Calculated properties

[DFT (r2SCAN)] Hf3MoZn2 (space group Cmmm), (010) surface: surface energy = 1.97 J m-2
[G0W0@r2SCAN] CaPd4Si3 (space group P4/mmm): G0W0 quasiparticle lifetime of electrons 2 eV above the Fermi level = 5.9 fs, hot-electron inelastic mean free path at 2 eV calculated with G0W0 = 5.6 nm, hot-electron inelastic mean free path at 5 eV calculated with G0W0 = 1.3 nm, quasihole lifetime at 2 eV from one-shot GW = 7.4 fs, inelastic mean free path (IMFP) of 2 eV holes from G₀W₀ = 3.3 nm
[DFT (r2SCAN)] Co2Al5 (space group P63/mmc): shear modulus of elasticity = 95 GPa, E-modulus = 231 GPa
[hybrid DFT (HSE06)] InHg2CuS4 (space group #31): phonon thermal conductivity in the direction of highest conductivity at 300 K from HSE06 Boltzmann transport calculations = 1.91 W/m-K
[Boltzmann equation in r2SCAN+U, with Mg's mass set to 58.7] Ni4MgO8 (space group #166), temperature: 300, mass of: Mg, mass: 58.7: mean relative phonon linewidth at 300 K (BTE, r2SCAN+U, one element's mass changed) = 0.70 %, off-diagonal fraction of the phonon thermal conductivity at 300 K in an r2SCAN+U BTE calculation with the mass of one atomic species changed = 1.23 %, 4ph share of the total scattering rate of heat-carrying phonons at 300 K (r2SCAN+U phonon BTE, mass substitution on one element) = 2.9 %, Λ50 at 300 K (phonon BTE, r2SCAN+U, mass of one element changed) = 84.9 nm
[DFT (r2SCAN)] NiHf4As (space group #97): atomic volume = 18.4 Å^3/atom
[r2SCAN+U] CaVSi2O6 (space group C2/c): r2SCAN+U BTE phonon MFP at 50% thermal conductivity accumulation at 300 K = 24.6 nm, r2SCAN+U BTE 4ph share of heat-carrying phonon scattering at T = 300 K = 10.3 %, ratio of polycrystalline (50 nm grains) to single-crystal lattice thermal conductivity at 300 K in r2SCAN+U = 62.9 %
[DFT (r2SCAN)] Hf3NaN4 (space group #221): magnetic moment per atom = 0.00 Bohr magnetons per atom